Simulation summary

Calculations on zinc blende AlAs in F4̄3m (uniaxially strained by +3% along [001]) with PBE+D3(BJ) yield a low-frequency dielectric constant of 11.4. Measurements on unstrained AlAs (zincblende, F-43m) find a static permittivity of 10 (low frequency).
Calculations on a two-dimensional (2D) nanosheet of Cl₃Cr (keeping the CrBr₃ lattice) with HSEsol yield a CBM depth below vacuum of 4.83 eV.